Calculations on LaRuSn in No. 129 with r2SCAN+rVV10 yield a ΔE<sub>f</sub> of -0.6 eV per atom.
Calculations on RhSn<sub>2</sub> in No. 70 with DFT (r2SCAN) yield a ΔE<sub>f</sub> of -0.3 eV per atom.
Calculations on Sc<sub>3</sub>RuGa<sub>2</sub>Zn<sub>3</sub> in No. 189 with r2SCAN+SOC yield a ΔE<sub>f</sub> of -0.5 eV per atom.
Calculations on rock-salt HgS with PET-OMat-S (machine-learned potential) yield a ΔE<sub>f</sub> of 0.0 eV per atom. When HgS (P3121) is measured, the formation enthalpy is -58.2 kJ/mol, or -0.302 eV/atom (298 K, red form).
With OFR2, we obtain for Pt<sub>4</sub>Cu<sub>3</sub>Al in No. 139 a ΔE<sub>f</sub> of -0.4 eV per atom.
With rev-vdW-DF2, we obtain for GeSi3 in Pmmn (remark: doubtful: it includes the strain energy of another functional's geometry) a ΔE<sub>f</sub> of 0.0 eV per atom.
With PET-MAD-S 1.6 (machine-learned potential), we obtain for Cu3Au-type PdCu<sub>3</sub> a ΔE<sub>f</sub> of -0.1 eV per atom.
Calculations on Pd<sub>3</sub>Cd in No. 194 with MACE-MPA-0 (machine-learned potential) yield a ΔE<sub>f</sub> of -0.3 eV per atom.